monoclinic Sn4O(PO4)2 (P21/c) by DFT (r2SCAN) -> bulk modulus K 19 GPa